Simulation summary

Crystal & Symmetry & System & Theory & Remark & Heat of formation [eV/atom] \\
\hline
Ga2WNb2Ta & #99 & 1 + 1 superlattice & PBEsol+SOC & doubtful: it includes the strain energy of another functional's geometry & -0.12 \\
NpO2F2 & - & two-dimensional structure & r2SCAN+rVV10 & - & -3.18 \\
AlGaSe3 & Pmm2 & 1 + 1 superlattice & HSE06 & - & -0.84 \\
ordered LuSb0.5As0.5 & #166 & - & r2SCAN & - & -1.44 \\